DFT results

Calculations on Zn on La's site in La2ZnPdO6 [P21/c] with r2SCAN with HSE06 band edges yield a zero phonon line (electron capture at charge 0) of 2.49 eV, a relaxation energy (electron capture at charge 0) of 0.51 eV, a mean phonon energy (electron capture at charge 0) of 51 meV, a lower bound on the Huang Rhys factor (electron capture at charge 0) of 9.9, a classical barrier to nonradiative capture (electron capture at charge 0) of 1.94 eV and an emission peak if radiative (electron capture at charge 0) of 1.98 eV. Calculations on a Ni interstitial defect (Ni(i)) in rhombohedral BaTiO3 with r2SCAN with HSE06 band edges (remark: further charges may be stable) yield a zero phonon line (hole capture at charge +1) of 2.82 eV, a relaxation energy (hole capture at charge +1) of 1.29 eV, a mean phonon energy (hole capture at charge +1) of 60 meV, a lower bound on the Huang Rhys factor (hole capture at charge +1) of 21.6, a classical barrier to nonradiative capture (hole capture at charge +1) of 0.45 eV and an emission peak if radiative (hole capture at charge +1) of 1.53 eV. Calculations on a self-trapped electron polaron in monoclinic Zn3Te2Se [Cc] with r2SCAN+rVV10 (remark: no self-trapped carrier was found) yield a trapping energy of 0.00 eV. Calculations on the Si-Mg pair (Si(Al)–Mg(Al)) in corundum (Al2O3) with PBE0 (remark: some electrons of Mg_Al–Si_Al(-4) may be the host's own) yield a transition level above valence band (-2/-4) of 8.46 eV.